Calculated properties

crystal	symmetry	case	method	remark	result
TiMo2TaSe8	Pmm2, no. 25	Sb replacing Mo (site 2 of 2), 1 out of 8	HSE06 hybrid DFT	doubtful: it includes the strain energy of another functional's geometry	substitution energy E_sub 2.65 eV
TiMnIr2Co2Al2	P-4m2, no. 115	-	r²SCAN+rVV10	-	density of states within about 0.4 eV of the Fermi energy 0.238 states/eV per atom; spin polarisation near the Fermi level 52.73 %; largest single-site spin moment (m_max) 3.431 μ_B
In2GaAlN4	Amm2, no. 38	O replacing N (next to 2 Ga and 2 In), with 6.25% oxygen	GGA-PBEsol	-	computed maximum gap around the Fermi energy 0.488 eV; computed E_LUMO − E_HOMO 0.000 eV
Y6CoSn2	P31m, no. 157	Cd replacing Sn, 1 out of 6	SevenNet-l3i5 (machine-learned potential)	-	substitution energy E_sub 1.18 eV
Ag4Cu	P4/mmm	(110) surface, 4.0 Å film	r²SCAN+D3(BJ)	doubtful	density of states within about 0.2 eV of the Fermi energy 0.369 states/eV per atom
Li3BiO4	P2/c	neutral Li vacancy (site 2 of 3), 32-atom cell, from the pure elements	MACE-MPA-0 (machine-learned potential)	-	ΔEf 4.02 eV
Na2Sb2SeS3	Pm	-	GGA-PBEsol	-	median optical excitation energy 3.433 eV; mixing energy relative to NaSbSe2 and NaSbS2 in the R-3m structure 4.370 meV per atom
HfGeSi2O8	Cmm2	N substituting for O (next to 1 Ge, 1 Hf and 1 Si), 1 in 16	r²SCAN+D3(BJ)	-	computed E_LUMO − E_HOMO 1.269 eV
Al3B3P4As2	Cm	In substituting for Al (site 1 of 3), 1 in 6	DFT-LDA	doubtful: it includes the strain energy of another functional's geometry	substitution energy E_sub 1.38 eV
potassium silver carbonate	Ibca, no. 73	F replacing O (4-fold site), 1 out of 12	r²SCAN+D3(BJ)-ATM	-	net magnetic moment of the simulation cell (spin only) 1 μ_B; largest single-site spin moment (m_max) 0.078 μ_B
IrIn2O6	Pnnm	neutral O vacancy (next to 1 Ir), 36-atom cell, from the pure elements	GGA-PBEsol	-	ΔEf 1.96 eV
WRu3 (100)	I4/mmm, no. 139	t_film = 3.8 Å	MACE-MPA-0 (machine-learned potential)	-	specific surface energy 2.80 J m-2
Cr2Ti3CN4	R3m, no. 160	Sn replacing Ti (site 3 of 3), 1 out of 12	r²SCAN+rVV10	doubtful: it includes the strain energy of another functional's geometry	substitution energy E_sub 6.37 eV
Nb2Mo3 (110)	P4/mmm, no. 123	t_film = 6.7 Å	r²SCAN+SOC	doubtful: it includes the strain energy of another functional's geometry	specific surface energy 2.92 J m-2
GeSi12C3	P1, no. 1	neutral missing Si atom (site 4 of 12), 32 atoms per supercell	r2SCAN meta-GGA	-	density of states within about 0.4 eV of the Fermi energy 0.160 states/eV per atom
WGeSi	Fmm2, no. 42	Ni replacing Si (site 2 of 3), 1 out of 12	GGA-PBEsol	doubtful: it relaxed to a cell whose proportions differ from the given one's by over 8%	substitution energy E_sub 1.07 eV